Computed values

Calculations on calcium pyrotantalate (Ca2Ta2O7) (Imma) with DFT (r2SCAN) yield a formation enthalpy of -3.31 eV per atom. Calculations on delafossite copper gallium oxide (R-3m) (temperature: 300) with Boltzmann equation in r²SCAN yield an average lattice thermal conductivity at 300 K from the Boltzmann transport equation with r2SCAN of 29.63 W m-1 K-1, a κ_lat along the lowest-conductivity axis (T = 300 K, r²SCAN) of 23.0 W m-1 K-1, a max-to-min anisotropy ratio of the phonon thermal conductivity at 300 K from r²SCAN BTE calculations of 1.86, an average frequency-normalised phonon linewidth at 300 K (Boltzmann transport, r2SCAN) of 1.65 % and a relative coherence contribution to the lattice thermal conductivity at 300 K (BTE, r2SCAN) of 0.48 %. Calculations on the (001) surface plane of K2O7V2Zn (P42/mnm) with r²SCAN+U (remark: may be polar) yield a surface energy σ of 1.30 J/m2. Calculations on CuCdMnPtO6 (Pmma) (temperature: 300) with r²SCAN+rVV10 yield a four-phonon scattering fraction for heat-carrying modes at 300 K from the Boltzmann transport equation with r2SCAN of 5.1 % and a MFP below which phonons contribute 50% of κ_lat at 300 K (r²SCAN, BTE) of 85.5 nm.